DFT results

[r2SCAN] Hf2PdCu (P4/mmm, #123): volume = 17.4 Å³ per atom